First-principles data

compound	space group	case	theory	remark	result
C8H12Br2O4	No. 14	self-trapped hole polaron	r2SCAN+rVV10	-	E_trap 0.22 eV; E_t − E_v 0.60 eV; strain energy of the distorted lattice 0.38 eV; migration barrier 0.04 eV
Al2BiS4	No. 126	self-trapped hole polaron	r2SCAN meta-GGA	-	E_trap 0.30 eV; E_t − E_v 0.93 eV; strain energy of the distorted lattice 0.63 eV
CuNb13O33	No. 12	electron self-trapping	r2SCAN meta-GGA	By its imaginary polar vibration the perfect crystal would distort at 0 K, and these numbers are for the undistorted form; no self-trapped carrier was found	E_trap 0.00 eV
lithiowodginite (LiO8Ta3)	-	electron self-trapping	r2SCAN meta-GGA	-	E_trap 0.16 eV; trap level below the conduction band edge 0.79 eV; strain energy of the distorted lattice 0.63 eV
K3Ge(OH)S3·H2O	No. 2	electron self-trapping	r2SCAN meta-GGA	-	E_trap 0.70 eV; trap level below the conduction band edge 2.33 eV; strain energy of the distorted lattice 1.63 eV
LaPS	No. 62	self-trapped hole polaron	r2SCAN meta-GGA	no self-trapped carrier was found	E_trap 0.00 eV
Na2O2Pd	No. 71	electron self-trapping	r2SCAN meta-GGA	-	E_trap 0.49 eV; trap level below the conduction band edge 1.38 eV; strain energy of the distorted lattice 0.89 eV; migration barrier 0.24 eV
CdGaAsS	R3m	self-trapped hole	r2SCAN meta-GGA	no self-trapped carrier was found	E_trap 0.00 eV
Ba2O9P2Te	No. 2	self-trapped hole polaron	r2SCAN meta-GGA	-	E_trap 1.00 eV; E_t − E_v 2.46 eV; strain energy of the distorted lattice 1.46 eV
Ag2GeO3	P212121	self-trapped electron	r2SCAN meta-GGA	no self-trapped carrier was found	E_trap 0.00 eV
delafossite CuO2Sc	No. 166	electron self-trapping	r2SCAN meta-GGA	no self-trapped carrier was found	E_trap 0.00 eV
Al4SnSe7	Pc	self-trapped hole	r2SCAN+rVV10	-	E_trap 0.23 eV; E_t − E_v 0.74 eV; strain energy of the distorted lattice 0.51 eV
Al4O8Ti	No. 12	electron self-trapping	r2SCAN meta-GGA	-	E_trap 0.65 eV; trap level below the conduction band edge 1.51 eV; strain energy of the distorted lattice 0.86 eV
F6SnZr	No. 13	self-trapped hole polaron	r2SCAN+rVV10	-	E_trap 1.16 eV; E_t − E_v 2.67 eV; strain energy of the distorted lattice 1.51 eV; migration barrier 0.40 eV
double perovskite Ba2MgO6W	-	self-trapped hole polaron	r2SCAN meta-GGA	-	E_trap 0.46 eV; E_t − E_v 1.60 eV; strain energy of the distorted lattice 1.14 eV; migration barrier 0.15 eV
CuNbS3	Pnma	self-trapped electron	r2SCAN meta-GGA	no self-trapped carrier was found	E_trap 0.00 eV
In2O5Sn	No. 63	electron self-trapping	r2SCAN meta-GGA	no self-trapped carrier was found	E_trap 0.00 eV
beta-Li3PO4	Pmn21	self-trapped hole	r2SCAN meta-GGA	-	E_trap 0.95 eV; E_t − E_v 2.61 eV; strain energy of the distorted lattice 1.66 eV
Ge7Si9	No. 6	electron self-trapping	r2SCAN meta-GGA	no self-trapped carrier was found	E_trap 0.00 eV
As5Co5Ta4	No. 82	self-trapped hole polaron	r2SCAN meta-GGA	-	E_trap 0.03 eV; E_t − E_v 0.42 eV; strain energy of the distorted lattice 0.39 eV
beta-NaFeO2-type InLiSe2	-	self-trapped hole polaron	r2SCAN+rVV10	no self-trapped carrier was found	E_trap 0.00 eV
Cd3MgO4	No. 47	electron self-trapping	r2SCAN meta-GGA	no self-trapped carrier was found	E_trap 0.00 eV
SrSn2Cl6·5H2O	C2/c	self-trapped hole	r2SCAN+rVV10	-	E_trap 1.07 eV; E_t − E_v 2.54 eV; strain energy of the distorted lattice 1.47 eV; migration barrier 0.48 eV
HgMg2S4Zn	No. 121	self-trapped hole polaron	r2SCAN meta-GGA	no self-trapped carrier was found	E_trap 0.00 eV